Simulation summary

Compound  System  Theory  Remark  Result
α-cristobalite SiO2(101) with 4.9 single silanols per nm²  reaction O-GaEt2* + H2O + H2O → O-GaEt(OH)* + C2H6 + H2O (co-reactant's ligand exchange; following O-H* + GaEt3 → O-GaEt2* + C2H6; the grafted Ga is bonded to one O and one OH of the surface), 1.63 nm² cell  r2SCAN+rVV10  -  d(H–O) at the TS (bond formed) 1.00 Å; d(H–C) at the TS (bond formed) 1.44 Å; d(Ga–O) at the TS (bond formed) 1.90 Å; TS bond length of the shorter of the two O–H bonds that are cleaved 1.22 Å; R(O-H) in the transition-state geometry, longer of the two bonds broken 1.64 Å; d(Ga–C) at the TS (bond cleaved) 2.13 Å
amorphous Al2O3 with 7.2 OH per nm²  reaction C3H7O* + H* → iPrOH at a full inhibitor layer of isopropanol (bound by iPrOH + OH* → C3H7O* + H2O; 3.6 per nm²), 1.11 nm² cell  r2SCAN+rVV10  one patch of a glass that a learned potential made; the slab has a lower form  dTS(H–O) of the bond formed in the reaction 1.26 Å; dTS(O–H) of the bond cleaved in the reaction 1.21 Å; dTS(O–Al) of the bond cleaved in the reaction 1.83 Å; lower bound for the imaginary normal-mode frequency of the first-order saddle point 904 cm⁻¹; ZPE correction to Ea -0.07 eV
amorphous WO3 with 4.1 OH per nm² (a model of tungsten's native oxide)  reaction C2H5O* → C2H4 + O* + H* at a full inhibitor layer of ethanol (bound by EtOH + OH* → C2H5O* + H2O; 3.4 per nm²), 1.46 nm² cell  r2SCAN+rVV10  may be too low, as electrons probably enter the slab's coarsely sampled conduction band; one patch of a glass that a learned potential made  dTS(H–O) of the bond formed in the reaction 1.37 Å; dTS(O–C) of the bond cleaved in the reaction 2.11 Å; dTS(C–H) of the bond cleaved in the reaction 1.26 Å; lower bound for the imaginary normal-mode frequency of the first-order saddle point 712 cm⁻¹
bare Ru(0001) surface  reaction H2O → OH* + H* (dissociative adsorption), 1.01 nm² cell  r2SCAN+rVV10  -  d(H–O) at the TS (bond cleaved) 1.44 Å; lower bound on the size of the imaginary frequency along the reaction coordinate at the TS 1194 cm⁻¹
amorphous HfO2 with 6.7 OH per 100 Å² of surface  reaction OH* + toluidine → C7H8N* + H2O (toluidine = p-toluidine), 1.19 nm² cell  r2SCAN+rVV10  one patch of a glass that a learned potential made  dTS(H–O) of the bond formed in the reaction 1.10 Å; dTS(Hf–N) of the bond formed in the reaction 2.27 Å; dTS(N–H) of the bond cleaved in the reaction 1.46 Å; lower bound for the imaginary normal-mode frequency of the first-order saddle point 254 cm⁻¹
NH2/NH3-terminated AlN(0001), with NH2 on 3/4 and NH3 on 1/4 of the topmost Al atoms  reaction N-H* + Hf(MeCp)2Me(OMe) → N-Hf(MeCp)2Me* + MeOH (with that N pulled off the surface, so that the unit has no bond to the surface; Hf(MeCp)2Me(OMe) = methoxo(methyl)bis(methylcyclopentadienyl)hafnium), 1.00 nm² cell  r2SCAN+rVV10  the polar slab has an unscreened field  dTS(H–O) of the bond formed in the reaction 1.07 Å; dTS(Hf–N) of the bond formed in the reaction 2.22 Å; dTS(N–H) of the bond cleaved in the reaction 1.46 Å; lower bound for the imaginary normal-mode frequency of the first-order saddle point 169 cm⁻¹
β-Si3N4(0001) with Si-H and NH surface densities of 6.0 and 6.0 nm⁻²  reaction N-H* + RuO4 → N-RuO3(OH)*, 1.50 nm² cell  r2SCAN+rVV10  -  dTS(H–O) of the bond formed in the reaction 0.98 Å; dTS(Ru–N) of the bond formed in the reaction 2.73 Å; dTS(N–H) of the bond cleaved in the reaction 2.03 Å; lower bound for the imaginary normal-mode frequency of the first-order saddle point 30 cm⁻¹
O-Ru(CO)3(tmm·H)* on amorphous TiO2 (4.1 OH nm⁻²) formed by chemisorption of Ru(tmm)(CO)3 at a surface O-H site  reaction Ru(CO)3(tmm·H)* + H2 → RuH(CO)3(tmm·H)* + H* (with that H on an atom that held the fragment, and then RuC7H8O3 leaves to the gas), 1.46 nm² cell  r2SCAN+rVV10  one patch of a glass that a learned potential made  dTS(H–O) of the bond formed in the reaction 1.92 Å; dTS(Ru–H) of the bond formed in the reaction 2.36 Å; H-H separation in the transition state, bond broken in the reaction 0.77 Å; lower bound for the imaginary normal-mode frequency of the first-order saddle point 302 cm⁻¹; zero-point correction to the activation energy measured from the separated reactants 0.09 eV
amorphous Ta2O5 with 4.7 OH per 100 Å² of surface  reaction C5H7O2* + H2O → Hacac + OH* at a full inhibitor layer of acetylacetone (enol) (bound by Hacac + OH* → C5H7O2* + H2O; 3.1 per nm²), 1.27 nm² cell  r2SCAN+rVV10  one patch of a glass that a learned potential made; the slab has a lower form; the top comes before the co-reactant splits  dTS(H–O) of the bond formed in the reaction 1.00 Å; dTS(O–Ta) of the bond formed in the reaction 2.03 Å; dTS(O–H) of the bond cleaved in the reaction 1.75 Å; lower bound for the imaginary normal-mode frequency of the first-order saddle point 185 cm⁻¹
hexagonal La2O3(0001) surface with a hydroxyl density of 10.0 OH/nm²  reaction aniline → NHPh* + H* (by N-H scission), 1.20 nm² cell  r2SCAN+rVV10  the slab has a lower form; the surface has many forms, and lower ones may exist  dTS(H–O) of the bond formed in the reaction 1.12 Å; dTS(N–La) of the bond formed in the reaction 2.87 Å; dTS(N–H) of the bond cleaved in the reaction 1.43 Å; lower bound for the imaginary normal-mode frequency of the first-order saddle point 133 cm⁻¹
hydroxylated (-111) surface of monoclinic ZrO2, with 4.5 bridging OH groups per nm²  reaction O-H* + Hf(OtBu)4 → O-Hf(OtBu)3* + tBuOH (Hf(OtBu)4 = tetrakis(tert-butoxo)hafnium), 1.33 nm² cell  r2SCAN+rVV10  -  dTS(H–O) of the bond formed in the reaction 1.11 Å; dTS(Hf–O) of the bond formed in the reaction 2.23 Å; dTS(O–H) of the bond cleaved in the reaction 1.32 Å; dTS(Hf–O) of the bond cleaved in the reaction 2.50 Å; lower bound for the imaginary normal-mode frequency of the first-order saddle point 254 cm⁻¹; zero-point correction to the activation energy measured from the separated reactants 0.04 eV
bare W(110)  reaction C5H7O2* + NH3 → Hacac + NH2* at a full inhibitor layer of acetylacetone (enol) (bound by Hacac → C5H7O2* + ½ H2; 2.7 per nm²), 1.48 nm² cell  r2SCAN+rVV10  -  dTS(H–O) of the bond formed in the reaction 1.23 Å; dTS(N–H) of the bond cleaved in the reaction 1.29 Å; C-W interatomic distance at the TS geometry (min. of 4 bonds broken in the reaction) 2.14 Å; longest of the 4 scissile C–W bond lengths in the TS geometry 2.48 Å; O-W interatomic distance at the TS geometry (min. of 5 bonds broken in the reaction) 2.07 Å; longest of the 5 scissile O–W bond lengths in the TS geometry 2.81 Å
Cu2O(100) with 5.6×10¹⁴ cm⁻² bridging OH (copper native oxide model)  reaction BuPO3H2 → O2P(OH)Bu* + H* (by O-H scission; BuPO3H2 = butylphosphonic acid), 1.43 nm² cell  r2SCAN+rVV10  -  dTS(H–O) of the bond formed in the reaction 1.29 Å; dTS(O–Cu) of the bond formed in the reaction 2.25 Å; dTS(O–H) of the bond cleaved in the reaction 1.11 Å; lower bound for the imaginary normal-mode frequency of the first-order saddle point 136 cm⁻¹
hydroxylated bixbyite In2O3(111), with 3.4 bridging OH per nm²  reaction O-H* + In(acac)3 → O-In(acac)2* + Hacac (first ligand exchange), 1.78 nm² cell  r2SCAN+rVV10  crowded by its periodic images  d(H–O) at the TS (bond formed) 0.99 Å; d(In–O) at the TS (bond formed) 2.00 Å; d(O–H) at the TS (bond cleaved) 2.13 Å; TS bond length of the shorter of the two In–O bonds that are cleaved 2.44 Å; R(In-O) in the transition-state geometry, longer of the two bonds broken 3.66 Å; lower bound on the size of the imaginary frequency along the reaction coordinate at the TS 58 cm⁻¹